Task: estimate the HSE06 result for MgYPt$_2$Al$_2$ in P$\bar{3}$m1.
Answer: calculated energy gap 0.0 eV

Q: What does BEEF-vdW give for Co$_3$CuAl$_2$ in P4mm?
A: The net magnetization is 0.4 μB per atom.

Q: What does r2SCAN give for RuO$_2$ in P4$_2$/mnm ((110) plane strained biaxially by +3%)?
A: The a is 4.517 Å, the lattice parameter c is 3.201 Å, the theoretical density is 6.774 g/cm³, the average nearest-neighbor distance ⟨d$_{NN}$⟩ is 1.959 Å, the min. O–1NN distance is 1.922 Å and the distance from O to its farthest first-shell neighbor is 2.041 Å.
In the lab, unstrained RuO2 (tetragonal, P42/mnm) shows a = 4.51, c = 3.11 Å and a density of 6.97 g/cm³ (relative density).

Task: estimate the r²SCAN+SOC result for PdTeSe in P3m1.
Answer: volume per atom 23 A^3/atom

Q: What does r2SCAN give for Zr$_2$Mo in C2/m?
A: The volume per atom is 20 A^3/atom.

Task: estimate the PBEsol result for DyWO$_4$ in Cmmm.
Answer: theoretical density 8.771 g/cm³, average nearest-neighbor distance ⟨d$_{NN}$⟩ 1.995 Å, a 6.866 Å, lattice constant b 6.953 Å, lattice parameter c 3.254 Å and ⟨d$_{NN}$⟩ (Dy site, 6-fold coordination) 2.249 Å

Q: What does HSE06 give for Ga5P4Sb in R3m (at 4.5 GPa)?
A: The volume per atom is 21 A^3/atom.

Task: estimate the LDA result for TaPt$_2$Se$_2$S$_3$Te in Cm.
Answer: calculated energy gap 0.0 eV